Simulation summary

Formula & System & Method & Remark & Shift of the vacuum level from the unmodified surface (against the potential deep in the slab) [eV] \\
\hline
diamond(111), with one H on each top C atom, after replacing 9.1 H per nm² by Cl & 0.88 nm² slab cell & HSE06//r²SCAN+rVV10 & r2SCAN+rVV10 missed its lab check on level shifts & 2.32 \\
restructured α-cristobalite-phase SiO$_2$(101) with NH$_2$ present, following replacement of 0.6 NH$_2$ per square nanometre by F & 1.63 nm² slab cell & r²SCAN+rVV10 & the surface is metastable, as it has a lower form & 0.26 \\
hydroxylated MgO(111), with 13.1 bridging OH per nm², after replacing 1.1 OH per nm² by F & 0.92 nm² cell & r²SCAN+rVV10 & - & 0.28 \\